Crystal	Symmetry	Method	Result
Ba2Au4Ga3Sb	P-4m2	r²SCAN	density of states at the Fermi level with spin-orbit coupling 0.55 per eV per atom
monoclinic IrTa2S6	C2/m	r2SCAN+rVV10	density of states at the Fermi level with spin-orbit coupling 0.25 per eV per atom; binding energy per atom relative to free atoms (SOC included) 5.47 eV per atom
Pd3RhTe2	Ibam	r²SCAN	density of states at the Fermi level with spin-orbit coupling 0.74 per eV per atom
rhombohedral VAm6O12	R-3	r²SCAN	density of states at the Fermi level with spin-orbit coupling 0.61 per eV per atom
SrIrGa2	Pmmn	r²SCAN	density of states at the Fermi level with spin-orbit coupling 0.48 per eV per atom
tetragonal Zn9Ir2Ca	I41/amd	r²SCAN	density of states at the Fermi level with spin-orbit coupling 0.38 per eV per atom; binding energy per atom relative to free atoms (SOC included) 2.62 eV per atom
cubic PtMgCa4	F-43m	r²SCAN	density of states at the Fermi level with spin-orbit coupling 0.68 per eV per atom; binding energy per atom relative to free atoms (SOC included) 2.97 eV per atom
tetragonal Pt4Sr2Ge3As	P-4m2	r²SCAN	density of states at the Fermi level with spin-orbit coupling 0.44 per eV per atom
tetragonal Ba6Sb3O2	I4/mmm	r2SCAN+rVV10	density of states at the Fermi level with spin-orbit coupling 0.46 per eV per atom
tetragonal Hf2SiP3	P-4m2	r²SCAN	density of states at the Fermi level with spin-orbit coupling 0.25 per eV per atom; binding energy per atom relative to free atoms (SOC included) 5.41 eV per atom
orthorhombic TaHf2Ge6	C222	r²SCAN	density of states at the Fermi level with spin-orbit coupling 0.26 per eV per atom
monoclinic PtTaTe2	P21/c	r2SCAN+rVV10	density of states at the Fermi level with spin-orbit coupling 0.48 per eV per atom
hexagonal Al5Sr5Sb	P-6m2	r²SCAN	density of states at the Fermi level with spin-orbit coupling 0.09 per eV per atom
cubic AuAgScY	F-43m	r²SCAN	density of states at the Fermi level with spin-orbit coupling 0.59 per eV per atom
hexagonal IrFe3Y2	P63/mmc	r²SCAN	density of states at the Fermi level with spin-orbit coupling 0.54 per eV per atom; binding energy per atom relative to free atoms (SOC included) 5.01 eV per atom
orthorhombic ZrLaSb3	Pbcm	r2SCAN+rVV10	density of states at the Fermi level with spin-orbit coupling 0.42 per eV per atom
Ca2Pt4AgGe3	P-4m2	r²SCAN	density of states at the Fermi level with spin-orbit coupling 0.51 per eV per atom
tetragonal ZnPt9Hf2	P4/mmm	r²SCAN	density of states at the Fermi level with spin-orbit coupling 0.56 per eV per atom; binding energy per atom relative to free atoms (SOC included) 5.88 eV per atom
rhombohedral Sn4Mg3	R-3m	r²SCAN	density of states at the Fermi level with spin-orbit coupling 0.42 per eV per atom
hexagonal SnCdCa	P-62m	r²SCAN	density of states at the Fermi level with spin-orbit coupling 0.11 per eV per atom
monoclinic SnHgFr	Cm	r²SCAN	density of states at the Fermi level with spin-orbit coupling 0.31 per eV per atom
tetragonal InLa4Sb2	I-42d	r2SCAN+rVV10	density of states at the Fermi level with spin-orbit coupling 0.84 per eV per atom
CaAg6Au6	Immm	r²SCAN	density of states at the Fermi level with spin-orbit coupling 0.28 per eV per atom
rhombohedral Pt3RhSc3	R-3	r²SCAN	density of states at the Fermi level with spin-orbit coupling 0.50 per eV per atom; binding energy per atom relative to free atoms (SOC included) 5.83 eV per atom
monoclinic NpMnTlS4	P21/m	r²SCAN	density of states at the Fermi level with spin-orbit coupling 0.17 per eV per atom
cubic ZnAuYCa	F-43m	r²SCAN	density of states at the Fermi level with spin-orbit coupling 0.57 per eV per atom
cubic Bi2Pt3S2	I213	r²SCAN	density of states at the Fermi level with spin-orbit coupling 0.25 per eV per atom
monoclinic NiCoZr4Sb2	Pm	r²SCAN	density of states at the Fermi level with spin-orbit coupling 0.52 per eV per atom
tetragonal Pt8Mg2Sb	P4/mmm	r²SCAN	density of states at the Fermi level with spin-orbit coupling 0.73 per eV per atom
WFeCo2	Fm-3m	r²SCAN	density of states at the Fermi level with spin-orbit coupling 0.60 per eV per atom; binding energy per atom relative to free atoms (SOC included) 5.26 eV per atom
monoclinic Sn4Zn2Ba3	C2/m	r²SCAN	density of states at the Fermi level with spin-orbit coupling 0.24 per eV per atom
orthorhombic Ir5Fe3	Cmmm	r²SCAN	density of states at the Fermi level with spin-orbit coupling 0.83 per eV per atom; binding energy per atom relative to free atoms (SOC included) 5.84 eV per atom